First-principles data

NbNS (No. 59)
functional: r2SCAN+rVV10
net moment: 0.0 μB per atom

BaCd₃Ge₂ (No. 191)
functional: r²SCAN
net moment: 0.0 μB per atom

Na₂Au (No. 70)
functional: r²SCAN
net moment: 0.0 μB per atom

Hf₃IrAu₂Al₃ (No. 189)
functional: r²SCAN
net moment: 0.0 μB per atom

Pb₂SbTe (No. 123)
functional: r²SCAN
net moment: 0.0 μB per atom

Li₃UF₆ (No. 99)
functional: r2SCAN+U
remark: the magnetic order is undecided
net moment: 0.3 μB per atom

Lu2OsI2 (R-3m)
functional: vdW-DF3-opt2
net moment: 0.0 μB per atom

Ba₂Zn₂As₂O (No. 115)
functional: r²SCAN
net moment: 0.0 μB per atom

LiAl(CO₃)₂ (No. 148)
functional: r2SCAN+rVV10
net moment: 0.0 μB per atom

Li₂O₂ (No. 187)
functional: HSE
net moment: 0.0 μB per atom

CsGeSe₃ (No. 15)
functional: r2SCAN+rVV10
net moment: 0.0 μB per atom

OsReO6 (P4/mmm)
functional: r²SCAN
remark: the magnetic order is undecided
net moment: 0.0 μB per atom

TiTe (P4/nmm)
functional: GGA-PBEsol
net moment: 0.0 μB per atom

BaCuScTe₃ (No. 63)
functional: r²SCAN
net moment: 0.0 μB per atom

Na2Au8InAl7 (I222)
functional: r²SCAN
net moment: 0.0 μB per atom

La2ThBe3Si3 (P63/mmc)
functional: r2SCAN+rVV10
net moment: 0.0 μB per atom

Sb(NH₂)S (No. 71)
functional: optB86b-vdW
net moment: 0.0 μB per atom

LiMgCdSn (No. 216)
functional: GGA-PBEsol
net moment: 0.0 μB per atom

KNaHF (R3m)
functional: r2SCAN+rVV10
net moment: 0.0 μB per atom

Na₄BaBi₂ (No. 166)
functional: r2SCAN+rVV10
net moment: 0.0 μB per atom

Na₃AuO (No. 221)
functional: r²SCAN
net moment: 0.0 μB per atom

ScZn₂ (No. 74)
functional: r²SCAN
net moment: 0.0 μB per atom

Ga₂S₃ (No. 160)
functional: r2SCAN+rVV10
net moment: 0.0 μB per atom

Be₂VN₃ (No. 36)
functional: r²SCAN
net moment: 0.0 μB per atom